r²SCAN gives the (111) coherent twin boundary in cubic AlSb in F-43m (a rotation twin, under 3% tensile strain along the plane's normal, counting the work against that constant stress) (remark: not checked against measurements) a fault energy of 9.1 mJ/m².
r²SCAN predicts that the I2-type BSF on (0001) in hexagonal Ru in P6_3/mmc (under 3% tensile strain along the plane's normal, counting the work against that constant stress) (remark: not checked against measurements) has a fault energy of 508 mJ/m².
LDA on r²SCAN geometries predicts that the intrinsic I1 fault on the (0001) plane in hexagonal InN in P6_3mc (with 10×10²⁰ free electrons per cm³) (remark: not checked against measurements) has a fault energy of 28.0 mJ/m².
HSE06 on r²SCAN geometries predicts that the intrinsic I1 fault on the (0001) plane in hexagonal GaP in P6_3mc (remark: not checked against measurements) has a fault energy of -23.2 mJ/m².
r²SCAN with an RPA correction predicts that the intrinsic stacking fault on (111) in SiC in F-43m has a fault energy of 26.2 mJ/m².
HSE06 on r²SCAN geometries predicts that the (110) antiphase domain boundary with a lateral shift in cubic BP in F-43m (remark: not checked against measurements) has a fault energy of 1828 mJ/m².
PBEsol on r²SCAN geometries gives the extrinsic SF on (111) in cubic GaSb in F-43m (remark: not checked against measurements) a fault energy of 42.8 mJ/m².
HSE06 on r²SCAN geometries gives the (10-10) IDB* in hexagonal ZnO in P6_3mc (under 2% compressive biaxial strain in the plane) (remark: not checked against measurements) a fault energy of 185 mJ/m².
PBEsol on r²SCAN geometries predicts that the I1 stacking fault on (0001) in BN in P63mc (remark: not checked against measurements) has a fault energy of -115 mJ/m².
PBEsol on r²SCAN geometries gives the (111) coherent twin boundary with a cation twin plane in cubic PbTe in Fm-3m (remark: not checked against measurements) a fault energy of 188 mJ/m².
LDA on r²SCAN geometries gives the I2 stacking fault on (0001) in GaN in P63mc (with 2×10²⁰ free electrons per cm³) (remark: not checked against measurements) a fault energy of 36.5 mJ/m².
HSE06 on r²SCAN geometries gives the four-layer ABC-stacked (cubic) inclusion on (0001) in hexagonal InAs in P6_3mc (both faces together) (remark: not checked against measurements) a fault energy of -53.7 mJ/m².
LDA on r²SCAN geometries gives the (112) coherent twin boundary in cubic Ta in Im-3m (after sliding sideways from the ideal structure, under 3% compressive strain along the plane's normal, counting the work against that constant stress) (remark: not checked against measurements) a fault energy of 308 mJ/m².
PBEsol on r²SCAN geometries predicts that the (111) coherent twin boundary in cubic Rh in Fm-3m (under 2% compressive biaxial strain in the plane) (remark: not checked against measurements) has a fault energy of 116 mJ/m².
LDA on r²SCAN geometries gives the (111) coherent twin boundary in cubic Cu3Au in Pm-3m (under 3% compressive strain along the plane's normal, counting the work against that constant stress) (remark: not checked against measurements) a fault energy of 47.8 mJ/m².
r²SCAN predicts that the coherent twin boundary through the anions on (111) in TiN in Fm-3m (remark: not checked against measurements) has a fault energy of 673 mJ/m².
r²SCAN predicts that the APB on (110) in cubic GaAs in F-43m (after sliding sideways from the ideal structure, with 2×10²⁰ free electrons per cm³) (remark: not checked against measurements) has a fault energy of 479 mJ/m².
HSE06 on r²SCAN geometries predicts that the APB on (112) in cubic BAs in F-43m (mean of two inequivalent boundaries) (remark: not checked against measurements) has a fault energy of 777 mJ/m².
HSE06 on r²SCAN geometries predicts that the (111) ISF in cubic CdTe in F-43m (with 10×10²⁰ free holes per cm³) (remark: not checked against measurements; the cell has little or no gap) has a fault energy of 10.0 mJ/m².
HSE06 on r²SCAN geometries gives the coherent twin boundary on (111) in C in Fd-3m (under 2% compressive biaxial strain in the plane) (remark: not checked against measurements) a fault energy of 73.0 mJ/m².
HSE06 on r²SCAN geometries predicts that the (111) coherent twin boundary in cubic InP in F-43m (a rotation twin, under 3% compressive strain along the plane's normal, counting the work against that constant stress) (remark: not checked against measurements) has a fault energy of 11.1 mJ/m².
LDA on r²SCAN geometries gives the intrinsic stacking fault on (111) in Si in Fd-3m (with 10×10²⁰ free electrons per cm³) (remark: not checked against measurements) a fault energy of 46.7 mJ/m².
r²SCAN gives the (111) lamella of four hexagonal-stacked layers in cubic Ir in Fm-3m (both faces together) (remark: not checked against measurements) a fault energy of 937 mJ/m² and a fault energy before relaxation of 942 mJ/m².
r²SCAN gives the extrinsic stacking fault on (0001) in BeO in P63mc (remark: not checked against measurements) a fault energy of 115 mJ/m² and a fault energy before relaxation of 117 mJ/m².
RPBE on r²SCAN geometries gives the I2 stacking fault on (0001) in a random hcp Ru0.833Rh0.167 alloy (without segregation) (remark: the same calculation in r2SCAN missed its lab check) a fault energy of 456 mJ/m².
PBEsol on r²SCAN geometries gives the (111) ISF in cubic Ge in Fd-3m (with 2×10²⁰ free holes per cm³) (remark: not checked against measurements) a fault energy of 69.3 mJ/m².
LDA on r²SCAN geometries gives the (111) coherent twin boundary in cubic AlAs in F-43m (a rotation twin, under 3% tensile strain along the plane's normal, counting the work against that constant stress) (remark: not checked against measurements) a fault energy of 4.4 mJ/m².
r²SCAN predicts that the coherent twin boundary on (111) in TiAl in P4/mmm (under 2% tensile biaxial strain in the plane) (remark: not checked against measurements; a lower, probably false magnetic state was set aside) has a fault energy of 77.4 mJ/m².
PBEsol on r²SCAN geometries predicts that the superlattice intrinsic stacking fault on (111) in Al3Sc in Pm-3m (with a shift of 1/3[-1-12]) (remark: the same calculation in r2SCAN missed its lab check) has a fault energy of 234 mJ/m².
PBEsol on r²SCAN geometries gives the SESF on the (111) plane of cubic Ni3Si in Pm-3m (with a shift of 1/3[-1-12] on each of two neighbouring planes) (remark: the same calculation in r2SCAN missed its lab check) a fault energy of 439 mJ/m².
LDA on r²SCAN geometries predicts that the antiphase boundary on (110) in ZnSe in F-43m (after sliding sideways from the ideal structure, under 2% tensile biaxial strain in the plane) (remark: not checked against measurements) has a fault energy of 1726 mJ/m².
PBEsol on r²SCAN geometries gives the I2-type BSF on (0001) in hexagonal Hf in P6_3/mmc (under 2% compressive biaxial strain in the plane) (remark: not checked against measurements) a fault energy of 311 mJ/m².